{"formula": "an O vacancy near the interface of amorphous Al2O3 on amorphous In3GaZn2O8", "case": "0.4 Å into the amorphous Al2O3 from interface 2", "xc": "r²SCAN", "remark": "one site in one model; shallow levels aren't counted; a nearby site is lower; a lower state of another sort isn't counted; includes a wider rearrangement of the stack; a lower structure may be missing", "stable charge across the gap of amorphous In3GaZn2O8 [e]": 2}
{"formula": "In-site Ti with added H close to the a-HfO2/a-In3GaZn2O8 interface", "case": "3.1 Å into the amorphous In3GaZn2O8 from interface 1", "xc": "HSE06", "remark": "one site in one model; shallow levels aren't counted", "stable charge across the gap of amorphous In3GaZn2O8 [e]": 2}